Calculated properties

| formula | symmetry | system | method | remark | result |
|---|---|---|---|---|---|
| 5-atom tin cluster supported on monolayer HfS2 in the 1T phase | - | lowest form found, unreacted with the surface | PBEsol | the same calculation in r2SCAN+rVV10 missed its lab check | island binding energy per atom with respect to well-separated adatoms (> 0 if bound) 0.20 eV; single-atom removal energy, referenced to an isolated adatom on the surface 0.09 eV; E_frag (3 + 2 atoms, fragments adsorbed) 1.17 eV |
| the reaction CH3OH* + Cl* → CH3O* + HCl* on Rh(211) precovered with 5.6 Cl per nm² | - | 1.07 nm² cell | r2SCAN+rVV10//rev-vdW-DF2 | the same calculation in rev-vdW-DF2 missed its lab check on clean surfaces' barriers; the slab's lower magnetic state isn't used | Ea relative to separately adsorbed reactants 1.18 eV; activation barrier for the back reaction starting from separately adsorbed products 0.16 eV |
| the aqueous equilibrium [Ru(C2O4)2(H2O)2]⁻ + C2O4²⁻ ⇌ [Ru(C2O4)3]³⁻ + 2 H2O | - | ligand, in any protonation state: oxalate | PBE0-D3(BJ)/SMD//B3LYP-D4 with no outer waters | the same calculation in ωB97M-V/SMD missed its lab check; the method's mean absolute error on like measurements is 10.0 log units | base-10 logarithm of the binding constant K at 25 °C 13.8 |
| h-BN | - | (v_B–C_B) defect complex, at the measured lattice, charge -1, spin 1/2, about Cs symmetry, nucleus: C with 3 N at 1.27 to 1.42 Å, part of the defect, 3.0 Å from the atom with the most spin | r2SCAN on HSE06 geometries | in a test radical the isotropic part was over 25% off the all-electron value | isotropic HFCC for ¹³C -1.01 MHz; anisotropic ¹³C HFC A_aniso (A∥ = A_iso + 2A_aniso) 0.55 MHz |
| O vacancy with 2 H atoms added near the interface between orthorhombic Hf0.5Zr0.5O2(100) and amorphous SiO2 | - | 0.3 Å into the orthorhombic Hf0.5Zr0.5O2 from interface 1 | r²SCAN | one site in one model; its depth differs with its charge; the same calculation in HSE06 missed its lab check | ε(+2/0) above the valence band of orthorhombic-phase Hf0.5Zr0.5O2 3.01 eV |
| Y atom dissolved interstitially in amorphous Ru50Ti50 | - | relaxed from the largest voids, mean over sites | r²SCAN | not checked against measurements; a learned potential made the glass; the glass settled further at some sites | dissolution energy relative to bulk Y 0.34 eV; solution energy at the easiest hop's saddle against bulk Y 2.00 eV |
| H-covered rutile SnO2(110) at 3.1 H/nm², starting from the bare surface | - | 1.29 nm² cell | r2SCAN+rVV10 | a rebuilt layer, which a real surface needn't reach; electrons probably enter the slab's conduction band, so it's sensitive to the cell and method; sensitive to the slab's thickness | mean net atomic charge (Bader) before modification, surface O that gains 1 added H neighbors -1.25 e; q_O from Bader analysis, averaged over surface O with 1 bonded added H, after modification -1.25 e; mean interatomic distance, prior to modification, along the O–Sn back bonds that stay intact, for surface O binding 1 added H 2.005 angstrom; mean bond distance from surface O carrying 1 added H to its back-bonded Sn neighbors, intact bonds, after modification 2.132 angstrom |
| Re | P63/mmc | free-standing 4.02 nm thick (0001) film, 18 atomic layers, 300 K, current along [1-100] | r²SCAN | not checked against measurements; a lower magnetic state may have been missed | width-normalised ballistic conductance for a chemical potential shift of -0.2 eV 62.5 G₀/nm; width-normalised ballistic conductance for a chemical potential shift of -0.1 eV 56.1 G₀/nm; width-normalised ballistic conductance for a chemical potential shift of +0.1 eV 49.9 G₀/nm; width-normalised ballistic conductance for a chemical potential shift of +0.2 eV 50.5 G₀/nm |
| the transition state in the aqueous cleavage of the Ti-N bond of Ti(NH2)3-NHTi(NH2)3 (a cluster model of a nitrogen-rich nitride of Ti) by water | - | 3 further explicit waters, in pure water, hydrolysis; at this point: Ti-N breaks | B3LYP-D4/C-PCM | - | abs(ν_imag) 52 cm^-1 |
| baddeleyite (ZrO2) | - | Ir_Zr defect, net spin 2 μB at charge +1 and 1 μB at charge 0 | DD-r2SCAN | the spin is unsure; such values missed their lab check | Eem^vert (e⁻ capture, initial q = +1) 3.04 eV; E_opt (vertical), electron photoionization to the conduction band from charge 0 4.79 eV |
| monoclinic HfO2 (-111) surface after fluorination (18.3 × 10¹⁴ F atoms/cm²) | - | surface Hf atom (bonded to 4 F and O, and to 2 O of the adsorbate; 0.3 Å above the adsorbate-free surface's top heavy atom) beside intact adsorbed Si(OEt)4, coverage 0.76 per nm² | PBEsol ΔSCF on r2SCAN+rVV10 geometries | its lab check passed, but had no case like this; the surface is metastable, as it has a lower form; its calibration, in a metal, may not carry over; a bond of the surface opens; less sure for a transition metal in a compound | Hf 4f7/2 binding energy (referenced to the vacuum level of the adsorbate-free surface, calibrated to one measured line) 24.13 eV |
| α-cristobalite SiO2(101) with 4.9 single silanols per nm² | - | band of the antisymmetric Si-O stretch of O bonded to two Si (one mode per cell) at the reacting site before the step O-SiMe3* + Si2Cl6 → O-Si(SiCl3)Cl2* + SiMe3Cl (earlier: SiMe3(NMe2) binds at O-H and loses NMe2 as HNMe2; SiCl3 = trichlorosilyl), 1.6 nm² cell | rev-vdW-DF2 | such values missed their lab check in r2SCAN+rVV10 | ω_harm 1042 cm^-1 |